DFT results

P2_13 CoSi (111) on a P-3m1 Ge2As2Te5 (0001) substrate
functional: r2SCAN+rVV10
remark: this method failed a lab check: work of separation
work of separation per unit area: 1.47 J/m²

Fm-3m Au (100) on a P2_1/c Pb2O3 (10-1) substrate
functional: r2SCAN+rVV10
remark: this method failed a lab check: work of separation
work of separation per unit area: 1.15 J/m²

P4/mcc NbTe4(110) on Pm-3m AuZn(110), fit 3
functional: r2SCAN+rVV10
work of separation per unit area: 0.751 J/m²
shortest interatomic distance across the interface: 2.58 angstrom
work function difference (NbTe4 minus AuZn): -0.973 eV

I4/m Nb5Se4 (110) on an Im-3m Ra (110) substrate
functional: r2SCAN+rVV10
work of separation per unit area: 1.05 J/m²
shortest interatomic distance across the interface: 3.27 angstrom
work function difference (Nb5Se4 minus Ra): 1.37 eV